Simulation summary

1. Tm2CoGe2 in C2/m: DFT (r2SCAN) formation energy -0.78 eV per atom
2. pyrochlore Mn2In2O7: r2SCAN+U K/G 1.99, longitudinal sound velocity 7.49 km s⁻¹, transverse wave speed cT 4.11 km s⁻¹, average sound speed v_avg 4.58 km s⁻¹, ΘD 623 K, theoretical minimum κL 1.8 W/m·K
3. Mg3ReN4 in Pmn2_1: hybrid DFT (HSE06) largest absolute integrated magnetization in any Re atomic sphere 0.38 μ_B
4. Ba2AuGa3 in Fmmm: DFT (r2SCAN) Fermi-level DOS projected onto Ba 5d orbitals (per eV per Ba atom) 0.52, Fermi-level DOS projected onto Au 5d orbitals (per eV per Au atom) 0.082, Fermi-level DOS projected onto Ga 4s orbitals (per eV per Ga atom) 0.031, Fermi-level DOS projected onto Ga 4p orbitals (per eV per Ga atom) 0.65
5. NbRuGe in Ima2: DFT (r2SCAN) DOS at EF 0.60 per eV per atom
6. YHBr3 in P2/c: r2SCAN+rVV10 formation energy -1.65 eV per atom
7. Bi5Sb3 in Cm: r2SCAN+rVV10 DOS at EF with SOC 0.04 per eV per atom
8. FeTi3S6 in P-31c: DFT (r2SCAN) magnetization M 0.00 μ_B/atom; vs observed: FeTi3S6 (phase not stated): saturation moment per atom 0.21 μB (saturation moment, per intercalated metal atom)
9. ZrRh3B in Pm-3m: DFT (r2SCAN) ε2 at 0.5 eV excluding the intraband (Drude) term 8.9, ε2 at 0.75 eV excluding the intraband (Drude) term 17, ε2 at 1 eV excluding the intraband (Drude) term 27, ε2 at 1.25 eV excluding the intraband (Drude) term 42, ε2 at 1.5 eV excluding the intraband (Drude) term 33, ε2 at 2 eV excluding the intraband (Drude) term 16
10. Ba3S4Br2 in C2/c: r2SCAN+rVV10 formation energy -1.98 eV per atom
11. K2LiIrH6 in P-3m1: DFT (r2SCAN) formation energy -0.53 eV per atom
12. In2Ga3 in R-3m: DFT (r2SCAN) volume-normalized absorption cross section of a small nanosphere in water (400–700 nm) 4.7 μm²/μm³, volume-normalized absorption cross section of a small nanosphere in water (700–1350 nm) 1.5 μm²/μm³
13. C6H16MgO8 in P2_1/c: hybrid DFT (HSE06) theoretical minimum direct band gap 7.25 eV, theoretical energy gap including spin-orbit interaction 7.25 eV
14. CsTiP2O7 in P21/c: r2SCAN+U K/G 1.55, longitudinal sound velocity 5.48 km s⁻¹, transverse wave speed cT 3.23 km s⁻¹, average sound speed v_avg 3.58 km s⁻¹, ΘD 434 K, theoretical minimum κL 1.1 W/m·K
15. Tl2Au2P2Se6 in C2/m: r2SCAN+rVV10 electron occupation of the 4p subshell per selenium atom 4.4, occupied Se 4p band centre relative to the VBM -2.73 eV
16. Rb3SiTe3 in C2/m: r2SCAN+rVV10 volume 40.1 Å³ per atom